Simulation summary

| Formula | Symmetry | Case | Theory | Remark | Result |
|---|---|---|---|---|---|
| a-SiO2 at a surface coverage of 4.1 OH/nm² | - | reaction O-H* + O-InEt2* → (O)2InEt* + C2H6 (later ligand exchange; following O-H* + InEt3 → O-InEt2* + C2H6; the grafted In is bonded to one O and one OH of the surface), periodic cell with a 1.45 nm² cross section | transition-state theory on RPBE//r²SCAN+rVV10 | r2SCAN+rVV10 missed its lab check on barriers; one patch of a glass that a learned potential made | log10 of the first-order rate constant for barrier crossing in 1/s at 100 °C -2.3; log10 of the first-order rate constant for barrier crossing in 1/s at 200 °C 1.0; log10 of the first-order rate constant for barrier crossing in 1/s at 300 °C 3.1; log10 of the first-order rate constant for barrier crossing in 1/s at 400 °C 4.6 |
| cluster of 2 Bi atoms on the clean β-Mo2N(001) surface | - | most stable structure located, not reacted with the substrate | DFT-PBEsol | the same calculation in r2SCAN+rVV10 missed its lab check; a much lower form may have been missed | cluster binding energy per atom vs. separated adatoms on the surface (positive = bound) -0.68 eV; detachment energy of one atom to an isolated adatom -1.35 eV; Eb/n relative to isolated gas-phase atoms (positive = bound) 3.80 eV |
| adsorbed CH3CH(CH2)NCHCH on Ni–Si-terminated NiSi(010) (lattice constants ordered b < a < c) | - | - | rev-vdW-DF2 | this method missed its lab check | formation energy E_f with respect to gaseous CH4, NH3 and H2 3.12 eV |
| amorphous In-Ga-O with In:Ga = 3:1 | - | In atom (bonded to 6 O at 2.09 to 2.23 Å), defect-free, melt-quenched sample 5 | HSE06 on r²SCAN geometries | such values missed their lab check, which had only other elements; a learned potential made the glass | C_Q(¹¹⁵In) 165 MHz |
| slab of Pca2_1 Hf0.5Zr0.5O2(001) in contact on both sides with the Si face of short-circuited CoSi2(001) electrodes | - | 8 cation planes thick, ordered alloy, fluorite-type CoSi2 strained to fit the film, abrupt single-domain model, polarization counted from cubic fluorite, with 1/2 F added for each outermost cation at its top interface, polarized toward the top interface, at the interface that the polarization points away from | r²SCAN+rVV10 | not checked against measurements; the electrode is strained by up to 5.1% | areal density of O(film)–Si(electrode) contacts 7.6 per nm²; smallest interatomic separation between film-side O and electrode-side Si 1.68 Å; mean separation of film O and electrode Si atoms in contact across the interface 1.68 Å; areal density of Zr(film)–Si(electrode) contacts 11.4 per nm²; smallest interatomic separation between film-side Zr and electrode-side Si 3.15 Å; mean separation of film Zr and electrode Si atoms in contact across the interface 3.31 Å |
| anatase TiO2 | - | vanadium dopant on a titanium site, net magnetization 1 μB (q = 0), 2 μB (q = -1) | DD-r²SCAN | such values missed their lab check | reorganization energy in charge state 0, from the optimized geometry of charge state -1 0.95 eV; Huang–Rhys factor in charge state 0, starting from the geometry of charge state -1 16; 1D effective phonon energy ħΩ, charge 0, 0/-1 CCD 53 meV; reorganization energy in charge state -1, from the optimized geometry of charge state 0 0.98 eV; Huang–Rhys factor in charge state -1, starting from the geometry of charge state 0 16; 1D effective phonon energy ħΩ, charge -1, 0/-1 CCD 53 meV |
| *CH3NH2 → *CH3NH + *H on NiAl(100) (Al-terminated) | - | - | r²SCAN+rVV10//rev-vdW-DF2 | the same calculation in rev-vdW-DF2 missed its lab check | activation barrier relative to the adsorbed reactant 0.96 eV; transition-state energy referenced to the vapour-phase reactant -0.64 eV |
| the reaction SiH3CH2CHCH2* → SiH2CH2CHCH2* + H* on Co/Si-terminated CoSi2(110) | - | - | harmonic transition-state theory on optB88-vdW//rev-vdW-DF2 | the same calculation in rev-vdW-DF2 missed its lab check on barriers; it probably has a faster way to split; the saddle is mainly another motion than the bond's breaking | log10 of the forward rate coefficient in s⁻¹ at 200 °C 6.1; log10 of the forward rate coefficient in s⁻¹ at 300 °C 7.2; log10 of the forward rate coefficient in s⁻¹ at 400 °C 8.0; log10(k_rev/s⁻¹) at 300 °C, per site at unit coverages 2.3; log10 γ at 300 °C, γ = reaction probability per gas-surface collision 0.0 |
| clean Pt(111) | - | ordered monolayer of the phosphonic acid C2H7O3P (R-PO(OH)2 → RPO3H* + ½ H2, R = ethyl), packing density 3.75 molecules/nm², 1 per supercell | optB88-vdW on rev-vdW-DF2 geometries | not checked against measurements | reaction energy per molecule relative to the uncoated surface and gas-phase molecules (negative = favorable) -1.15 eV |
| Cu | Fm-3m | Ti-F complex formed by replacing two Cu atoms with one Ti and one F, 108-site supercell, r = 4.17 Å, lattice-site spacing 3.57 Å, no neighbours of the host in common | PBEsol on rescaled r²SCAN geometries | the same calculation in r2SCAN missed its lab check on indium's pairs in Cu and Ag | binding energy of the complex (positive if association is favoured) -0.071 eV |
| C_O-H complex near the a-Al2O3/a-InGaZn4O7 interface | - | within non-crystalline Al2O3, 0.3 Å from interface no. 1 | HISS | one site in one model; includes a wider rearrangement of the stack; the same calculation in HSE06 missed its lab check | (+3/+1) charge transition level above the a-InGaZn4O7 VBM 2.95 eV |
| reaction N2H4* → 2 NH2* on Mo(110) precovered with 2.3 (EtCp) per nm² | - | simulation cell of 1.75 nm² in the surface plane | RPBE//rev-vdW-DF2 | the clean surface's cell may differ in width | transition-state energy relative to that on the clean surface, both referenced to the gas phase 1.38 eV |
| c-Si | - | complex formed by boron on a lattice site and aluminum on a lattice site (B_{Si}–Al_{Si}), net magnetization 0 μB (q = 0), 1 μB (q = -1) | HISS | this method missed its lab check | (0/−) thermodynamic transition level above the valence band edge 0.23 eV; (0/−) thermodynamic transition level below the conduction band edge 1.19 eV |
| amorphous 5:1:6 indium-gallium-zinc oxide | - | O atom (bonded to 2 In, 1 Ga and 1 Zn at 1.84 to 2.52 Å), defect-free, melt-quenched sample 7 | HSE06 on r²SCAN geometries | such values missed their lab check; a learned potential made the glass | nuclear quadrupole coupling constant C_Q of ¹⁷O 3.35 MHz |
| aq. reaction forming SiF4 plus Hf(OH)4 from HF plus SiF3(OHf(OH)3) | - | 1 M undissociated species in pure water, implicit solvent only | DLPNO-CCSD(T)/CBS//B3LYP-D4 plus ωB97M-V/SMD solvation | checked against only a few measurements; the continuum hydrates HF too weakly | free-energy change ΔG from reactants to products at 25 °C 15.3 kJ mol⁻¹ |
| clean C54-TiSi2(001) slab | - | Hf atom (bonded to H, 3 N and C, and to 2 Si of the surface) of intact adsorbed HfCp(NMe2)3, θ = 0.64 nm⁻² | r²SCAN+rVV10 | the thin slab distorts; the surface is metastable, as it has a lower form; partly dissociated, with a bond stretched by over 18%; at best metastable, as a reacted form is lower | height above the topmost non-hydrogen atom of the adsorbate-free surface 2.4 Å |